Calculated properties

r2SCAN ΔSCF on r2SCAN+rVV10 geometries predicts that a surface Rh atom (bonded to 9 Rh, and to 2 C of the adsorbate; 0.2 Å above the adsorbate-free surface's top heavy atom) beside intact adsorbed CpH on clean Rh(111) (surface concentration Γ = 1.01 nm⁻²) (remark: its lab check passed, but had no case like this) has a Rh 3d5/2 core-level binding energy (CLBE, Fermi-level reference, aligned to one measured peak) of 307.19 eV, a Rh 3d5/2 CLS relative to the substrate component of -0.03 eV, a Rh 3d5/2 initial-state shift vs. the substrate line of -0.29 eV and a screening component of the substrate-referenced rhodium 3d5/2 binding-energy shift of 0.26 eV.